## rhombohedral Ga7Al9SiAs15 in R3m
r2SCAN meta-GGA results
magnetic moment: 0.00 Bohr magnetons per atom